Crystal & Symmetry & Functional & Result \\
\hline
MoAs2Te2 & P3m1 & hybrid DFT (HSE06) & theoretical min. direct gap 1.42 eV; theoretical E_g^SOC 0.82 eV \\
L12 CeAl₃ & - & DFT (r2SCAN) & majority-minus-minority spin polarisation of the current 0.00 %; minimum plasma energy ħω_p over all directions 4.37 eV; free-carrier plasma frequency along the direction where it is highest 4.37 eV; ρλ 13.2 10⁻¹⁶ Ω m²; minimum ρλ over the transport axes 13.2 10⁻¹⁶ Ω m²; highest ρλ among the transport axes 13.2 10⁻¹⁶ Ω m² \\